{"formula": "Si8C7Ge", "sg": "#6", "case": "-0.75% uniaxial strain along [010]", "xc": "PET-OMAD-S (machine-learned potential)", "strain energy E_s [meV per atom]": 0.669, "uniaxial tensile stress (negative in compression) [GPa]": -2.557}
{"formula": "Ba3Ru2O7", "sg": "#139", "xc": "PBEsol", "length of lattice vector c [Å]": 21.32, "density [g/cc]": 7.252, "average nearest-neighbour interatomic distance [Å]": 2.170}